First-principles data

compound, space group, theory, result
Ti11MgO20, No. 8, r2SCAN+U, electron effective mass 4.80 m0
MoNa2Br6, No. 148, HSE06, calculated band-gap energy 1.12 eV
Al3ZnSr2, No. 8, r2SCAN, bare intraband plasma frequency ħω_p 3.34 eV; smallest principal value of unscreened ħω_p 2.90 eV; lowest bulk plasmon energy 11.83 eV; solar energy absorption of an opaque layer 44 %; T_vis of a 10 nm film 17 %; hyperbolic bandwidth 0.00 eV
HfHg3O2F6, No. 166, r2SCAN+rVV10, splitting of the top two valence bands 0.78 eV